Mn₂MgF₆ (C2/m) | r²SCAN | maximum local magnetic moment 4.23 μB | saturation magnetization 0.52 T | FM stabilisation energy against the most favourable competing order -16.4 meV per magnetic atom
NaV2Se4 (Pnnm) | r²SCAN | maximum local magnetic moment 1.39 μB | saturation magnetization 0.00 T | FM stabilisation energy against the most favourable competing order -65 meV per magnetic atom